First-principles data

Formula	Symmetry	System	Functional	Remark	Result
SnMo$_3$S$_6$Se$_2$	P3m1	aluminum substituting for tin (Al$_\text{Sn}$), 1/4 substitution	r2SCAN+rVV10	-	lattice constant a 3.291 Å; c-axis lattice parameter 24.93 Å; average distance from the dopant site to its 6 nearest neighbors 2.416 Å; lattice volume change on a per-atom basis -1.361 %
W$_3$Si$_5$C$_8$	Cm	gallium substituting for silicon (Ga$_\text{Si}$) (site 5 of 5), 1/10 substitution	r²SCAN	-	lattice constant a 19.96 Å; unit-cell edge length b 3.215 Å; c-axis lattice parameter 5.848 Å; average distance from the dopant site to its 4 nearest neighbors 1.972 Å; lattice volume change on a per-atom basis 1.292 %
Pt2B	P63/mmc	Zr substituting for Pt, 1 in 16	r²SCAN	-	lattice constant a 2.989 Å; c-axis lattice parameter 10.23 Å; average distance from the dopant site to its 3 nearest neighbors 2.631 Å; lattice volume change on a per-atom basis 2.856 %
Sc-V-Fe compound ScVFe$_4$	F$\bar{4}$3m	tungsten substituting for scandium (W$_\text{Sc}$), 1/4 substitution	r²SCAN	doubtful	lattice constant a 6.859 Å; average distance from the dopant site to its 16 nearest neighbors 2.844 Å; lattice volume change on a per-atom basis -2.202 %